DFT results

formula & space group & functional & result \\
\hline
RbLu$_{5}$Te$_{8}$ & No. 12 & r2SCAN+rVV10 & shortest Lu–Te distance 2.95 Å; shortest Rb–Te distance 3.93 Å \\
Am$_{2}$Ti$_{2}$O$_{7}$ & No. 36 & r²SCAN & shortest Ti–O distance 1.77 Å; shortest Am–O distance 2.36 Å \\
SrPbGeO$_{5}$ & No. 15 & r²SCAN & shortest Ge–O distance 1.76 Å; shortest Pb–O distance 2.04 Å; shortest Sr–O distance 2.41 Å \\
ordered CuSb$_{0.5}$As$_{0.5}$ & No. 38 & r²SCAN & shortest Cu–As distance 2.48 Å; d$_{NN}$(Cu–Cu) 2.50 Å; shortest Cu–Sb distance 2.58 Å \\
C$_{18}$H$_{30}$N$_{8}$NiO$_{10}$ & No. 2 & r2SCAN+rVV10 & shortest Ni–O distance 2.07 Å \\
Ca$_{3}$Mg & No. 221 & r²SCAN & d$_{NN}$(Ca–Ca) 3.73 Å; shortest Ca–Mg distance 3.73 Å \\
Ba5Se4Br & Immm & r2SCAN+rVV10 & shortest Ba–Se distance 3.20 Å; shortest Ba–Br distance 3.29 Å \\
Mg$_{6}$HfS$_{8}$ & No. 225 & r²SCAN & shortest Hf–S distance 2.55 Å; shortest Mg–S distance 2.61 Å \\
AlAmTaO$_{5}$ & No. 15 & r²SCAN & shortest Al–O distance 1.76 Å; shortest Ta–O distance 1.95 Å; shortest Am–O distance 2.44 Å \\
Sr$_{2}$PdZn$_{4}$Ga$_{3}$ & No. 115 & r²SCAN & shortest Pd–Zn distance 2.55 Å; shortest Zn–Ga distance 2.55 Å; shortest Sr–Ga distance 3.33 Å \\
Hf6Pt7Al16 & Fm-3m & r²SCAN & shortest Pt–Al distance 2.51 Å; shortest Hf–Al distance 2.88 Å \\
Zr$_{2}$TaMn & No. 99 & r²SCAN & shortest Ta–Mn distance 2.61 Å; shortest Zr–Mn distance 2.79 Å; shortest Zr–Ta distance 3.05 Å \\